Computed values

monoclinic MgGaAlO4 (C2/m, monoclinic), tin incorporated on the gallium sublattice (Sn(Ga)), substitution level 1/6
functional: r²SCAN
remark: doubtful: the moment doesn't fit the electron count, so bands are partly filled on this k-mesh
total magnetization of the cell: 0.778 Bohr magnetons
largest atomic spin magnetic moment: 0.155 Bohr magnetons

monoclinic W3Si5C8 (Cm, monoclinic), neutral tungsten vacancy (V(W)) (site 2 of 3), 32-atom cell, chemical potentials of the pure elements
functional: vdW-DF
remark: doubtful: it includes the strain energy of another functional's geometry
formation enthalpy: 1.33 eV

Zr5NiZn4 (P4/mmm), (101) surface, 9.6 Å film
functional: BEEF-vdW
vacuum work function: 4.02 eV

CsBH4, (001) film, around 14 Å in thickness, indices relative to the ordered structure's axes, outermost H exchanged for F
functional: HSE
electron affinity (EA): 1.07 eV

cubic YAuCuIn (F-43m, cubic)
functional: GGA-PBEsol
mean atomic volume: 19.1 A^3/atom

tetragonal ordered Cs0.5K0.5Au (P4/mmm, tetragonal)
functional: PET-OMAD-S+D3(BJ) (machine-learned potential)
mean atomic volume: 29.6 A^3/atom

Sc2O2ClBr, sheet
functional: MS-PBEl
remark: doubtful
electron affinity (EA): 3.63 eV

(110) tetragonal Hf2VPt surface (P4/mmm, tetragonal), film thickness 6.9 Å
functional: r²SCAN
average nearest-neighbor distance: 2.794 Å
vertical distance between the film's topmost and bottommost nuclei: 4.698 Å
shortest interatomic distance d_min: 2.737 Å

orthorhombic In4AlGaP2Bi4 (C222, orthorhombic)
functional: GGA-PBEsol
alloy formation enthalpy from the I-4m2 parent compounds In2GaPBi2 and In2AlPBi2: 0.867 meV/atom

GdVO3 (Pnma), (100) surface, 5.6 Å film
functional: HSE
remark: not the ground state; doubtful
calculated energy band gap: 2.09 eV

tetragonal TaW2Mo3 (P4/mmm, tetragonal), vanadium incorporated on the tantalum sublattice, substitution level 1/4
functional: GGA-PBEsol
electronic density of states near the Fermi level (within about 0.4 eV): 0.506 states/eV per atom

CaLaPdAu, (110) film, about 10 Å thick
functional: r²SCAN
electronic density of states near the Fermi level (within about 0.2 eV): 0.774 states/eV per atom